Simulation summary

An ordered monolayer of the phosphonic acid C12H11O3P (R-PO(OH)2 → RPO3H* + ½ H2, R = biphenyl-4-yl) on clean Cu(111) (4.55 molecules per nm², 2 per cell) was studied in optB88-vdW on rev-vdW-DF2 geometries (remark: not checked against measurements), where its energy change per molecule on reaction of the gas with the uncoated surface (negative if energy is released) equals -2.26 eV.